Task: estimate the r2SCAN+rVV10 result for a C atom (in C6H6N; bonded to N and 2 C, and to Mo of the surface) of the adsorbed product of the step aniline → NHPh* + H* (aniline dissociates at a bond to H) on bare Mo(110) (coverage 0.89 per nm²) (remark: the product may have lower forms).
Answer: carbon–nitrogen bond length 1.41 angstrom, C–C bond length 1.45 angstrom, length of the C-Mo bond to the substrate 2.18 angstrom and z − z(top heavy atom of the adsorbate-free surface) 2.1 angstrom

Task: estimate the r2SCAN-D4//ωB97X-D3(BJ) result for the AsF + H⁻ channel of DEA to gaseous AsHF (remark: not checked against measurements).
Answer: thermochemical onset at 0 K 2.10 eV

Task: estimate the ωB97X-D3(BJ) result for gaseous W(CF3)Cl5⁺ (doublet, cation of: pentachloro(trifluoromethyl)tungsten).
Answer: largest ∠Cl–W–Cl 156 degrees

Q: What does rev-vdW-DF2 give for the reaction CH3C(C)C(C)CH* → CH2C(C)C(C)CH* + H* on Ru(10-11) (remark: this method missed its lab check)?
A: The forward barrier E_a,fwd, referenced to the adsorbed reactant is 0.52 eV.

Q: What does PBE0-D3(BJ) on r2SCAN+rVV10 geometries give for the reaction Si-Si + HF → Si-F + H-Si of one molecule with one Si-Si bond in SiN:H (Si-rich, amorphous, H content 13 at.%, model Si₅₂N₅₆H₁₆) (at one 2.34 Å bond picked as typical, with the attacked Si bonded to 3 N and 1 Si, and the leaving Si to 3 N and 1 Si at angles of 94°, 101° and 129° to the bond) (remark: the glass is a bond-switching model; the highest of 2 saddles)?
A: The calculated E_g (Γ point, TS) is 3.96 eV.

Q: What does r2SCAN ΔSCF give for a pair made of substitutional aluminum and substitutional gold in diamond cubic elemental silicon (charge -2, atom: Au with 3 Si at 2.36 Å and 1 Al at 2.47 Å, part of the defect) (remark: such values missed their lab check, which had only other elements; the reference defect: the ground state's spin is unsure; one k-point can split like atoms by about 0.3 eV; the frozen core may make Au's shifts too large; less sure, as charge may have moved towards the hole)?
A: The Au 4f core-level binding energy shift relative to substitutional Au on the Si site in charge state -1 is -0.34 eV and the core-hole screening contribution to the Au 4f binding-energy shift with respect to substitutional Au_Si with charge -1 is 0.15 eV.

Task: estimate the ωB97M-V/SMD//B3LYP-D4 result for the fifth transition state in the aqueous cleavage of the Si-O bond of Si(NH2)2(OH)-OSiH3 (a cluster model of silicon oxynitride) by water (helped by H3PO4) (3 further explicit waters, etchant at 1 mol/L, associative path; at this point: Si-O breaks).
Answer: Wiberg bond index of the Si–O bond to the leaving group 0.66, IAO charge on the central Si atom 1.84 e and IAO charge q(O) of the leaving atom -1.02 e

Q: What does LAK + a wind-force scattering model give for the jump of one solute Ga atom into a neighboring Ta vacancy in Ta (space group Im-3m) (2.86 Å jump with fractional vector 0.5, 0.5, 0.5) (remark: the same calculation in r2SCAN missed its lab check; its sign is often wrong in transition metals)?
A: The wind effective charge–resistivity product K for current along the hop direction (negative if the atom is pushed with the electrons) is 67 micro-ohm cm.

Task: estimate the HSE06 (relaxed in HSE06) result for O interstitial defect in a low-density amorphous InGaZnO₄ network (5.24 g cm⁻³) (at a site where it rests at charge 0 as a peroxide ion, with O bonded to In at 2.14 Å, In at 2.15 Å, and O bonded to Zn at 2.04 Å, In at 2.28 Å) (remark: a learned potential made the glass; not checked against measurements, and a related check on crystals missed; the RPA puts such levels lower in energy; one site in one model; includes a lasting rearrangement of the glass).
Answer: (0/-2) transition level below the conduction band 1.24 eV

Q: What does B2GP-PLYP-D3(BJ)//ωB97X-D3(BJ) give for dissociative electron attachment to gas-phase NiBr(NH₂) forming NH₂⁻ and NiBr (remark: not checked against measurements)?
A: The thermochemical onset at 0 K is 1.85 eV.

Q: What does optB88-vdW//r2SCAN+rVV10 give for (2,4-dimethylpentadienyl)(ethylcyclopentadienyl)ruthenium adsorbed on a full inhibitor layer of butylphosphonic acid (bound by BuPO3H2 → PC4H10O3* + ½ H2; 5.6 per nm²) on bare TiN(100) (1.78 nm² cell) (remark: not checked against measurements; its electronic state is in doubt)?
A: The adsorption energy for molecular (undissociated) adsorption, negative if favorable is -0.61 eV.

Q: What does r2SCAN ΔSCF on HSE06 geometries give for a Si atom (bonded to 3 Si at 2.31 to 2.37 Å; 0.0 Å from the defect's centre; 0.7 Å into the Si from the interface) at a Si dangling bond (backed by three Si, a centre of the Pb family) (charge -1; 0.7 Å into the Si from the interface) in a stack of SiO₂/Si(001) interface at a compressive biaxial strain of 1.5% (remark: atoms' shifts narrowly missed their lab check; one small model of the interface; the frozen core made Si's shifts 12% too large in test molecules)?
A: The Si 2p XPS chemical shift from the mean binding energy inside the defect-free silicon is -1.44 eV.

Q: What does LAK on r2SCAN geometries give for an O atom (bonded to 2 Ga and 1 Zn at 1.82 to 1.94 Å) in amorphous In-Ga-Zn-O (In:Ga:Zn = 3:1:2) (defect-free, quenched sample 1) (remark: such values missed their lab check; a learned potential made the glass)?
A: The nuclear quadrupole coupling constant C_Q of ¹⁷O is 5.51 MHz.

Task: estimate the harmonic transition-state theory on rev-vdW-DF2 result for the reaction Si(CH3)(N(C(CH3)(NCH3))(CH3))* → Me-amd* + SiCH3* on Ni(111) (Me-amd: N,N'-dimethylacetamidinate) (remark: this method missed its lab check on barriers).
Answer: log10 of the forward rate constant in s⁻¹ at 200 °C 10.8, log10 of the forward rate constant in s⁻¹ at 300 °C 11.1, log10 of the forward rate constant in s⁻¹ at 400 °C 11.4 and lg(k_rev/s⁻¹) at 300 °C, site-normalised, unit coverages 8.8

Q: What does r2SCAN-D4//ωB97X-D3(BJ) give for the OsOCl₃ + Cl⁺ + 2e⁻ channel in the electron ionization of gas-phase OsOCl₄ (remark: not checked against measurements)?
A: The thermochemical onset at 0 K is 15.52 eV.

Task: estimate the PBE0-D3(BJ)//ωB97X-D3(BJ) result for the gas-phase dissociative ionization e⁻ + ZrCl3(NMe2) → ZrCl3⁺ + NMe2 + 2 e⁻ (remark: not checked against measurements).
Answer: thermochemical onset at 0 K 11.58 eV

Q: What does hybrid DFT (HSE06) give for Cs₂Cu₅Se₄ (space group Cmcm) (r2SCAN structure, axes a < c < b)?
A: The a-axis ρ₀λ figure of merit in the constant-mean-free-path approximation is 20.7 ×10⁻¹⁶ Ω m², the (ρ₀λ)_b, constant mean free path is 1450 ×10⁻¹⁶ Ω m², the ρ₀λ product along c (constant mean free path approximation) is 424 ×10⁻¹⁶ Ω m² and the ρ_0λ from the directionally averaged conductivity in the constant-mean-free-path approximation is 58.4 ×10⁻¹⁶ Ω m².

Q: What does B3LYP-D4/C-PCM give for the wet-etch step in which aqueous OH⁻ breaks the Si-Ge bond of the SiGe cluster model SiH₂(OH)-GeH₃ (3 further explicit waters, etchant at 1 mol/L, associative path) (remark: this method missed its lab check; ωB97M-V's barriers for Ge and SiGe are far above those from measured etch rates)?
A: The free energy difference at 25 °C between the two points that fix the ωB97M-V barrier (upper minus lower) is 68.6 kJ/mol.

Task: estimate the r2SCAN ΔSCF result for an O atom (neighbours Zn at 2.04 Å (which has 4 O), In at 2.16 Å (5 O), In at 2.25 Å (5 O), In at 2.27 Å (6 O); 2.88 Å from the defect) at an O vacancy (charge 0; the missing O was bonded to 2 In and 2 Ga; nearest metals Ga at 1.5 Å, Ga at 1.9 Å, In at 2.4 Å, In at 2.5 Å and Zn at 3.5 Å) in amorphous In-Ga-Zn-O (In:Ga:Zn = 4:2:3) (remark: not checked against measurements; a learned potential made the glass; it may ionize in a larger cell).
Answer: O 1s core-level shift (CLS) from the mean O binding energy in the pristine film -0.13 eV

Q: What does DFT (r2SCAN) give for a free-standing 1.48 nm diameter [110] nanowire of CuAl₂ (copper dialuminide) (space group I4/mcm) (102 atoms per repeat, as Al68Cu34)?
A: The mean relative bond-length change Δd/d_0 on relaxing the ideal bulk-truncated structure is -0.7 % and the maximum wire width measured from nucleus to nucleus is 14.2 angstrom.

Q: What does DFT-PBEsol give for polar Pca2₁ HfO₂ with cation-site fractions of 12.5% Gd and 12.5% Nb (stress-free, one quasi-random Hf24Gd4Nb4O64 cell, uniform polarization reversal through the tetragonal structure) (remark: not checked against measurements)?
A: The energy barrier for polarization reversal is 42.7 meV per formula unit, the E_reversed − E_initial (dopants fixed in place) is -4.2 meV per formula unit and the spontaneous polarisation along c, taken as half the switched charge is 53.6 μC cm⁻².

Task: estimate the HSE06 on r2SCAN+rVV10 geometries result for rock salt GaN with Ca on 8.33% of the cation sites and Ta on 4.17% of the cation sites (stress-free, one quasi-random Ga42Ca4Ta2N48 cell) (remark: not checked against measurements).
Answer: valence band top measured from that of the wurtzite phase, using anion alignment -0.09 eV and ΔCBM vs. wurtzite, anion alignment -0.66 eV

Q: What does r2SCAN+rVV10 give for a free-standing (011) slab of polar orthorhombic (Pca21) HfO₂ with 7 cation layers (polar axis c, bare) (remark: not checked against measurements; it may have no barrier to the lower form; only metastable)?
A: The average Bader charge on the cations of cation plane 1, counting from the surface with positive polarization charge is 2.58 e, the average Bader charge on the cations of cation plane 2, counting from the surface with positive polarization charge is 2.66 e, the average Bader charge on the cations of cation plane 3, counting from the surface with positive polarization charge is 2.65 e, the average Bader charge on the cations of cation plane 4, counting from the surface with positive polarization charge is 2.66 e, the average Bader charge on the cations of cation plane 5, counting from the surface with positive polarization charge is 2.66 e and the average Bader charge on the cations of cation plane 6, counting from the surface with positive polarization charge is 2.65 e.

Task: estimate the optB88-vdW//rev-vdW-DF2 result for the surface reaction cyclo[CH(SiI)CHCHCHCH]* → (C5H5)* + SiI* over the Ni/Si-terminated (111) plane of NiSi (remark: not checked against measurements).
Answer: surface reaction energy ΔE, each adsorbate in its own cell -0.82 eV